Simulation summary

According to PBEsol, GaO8PV2 [C2/m] has a ΔHf of -2.0 eV/atom.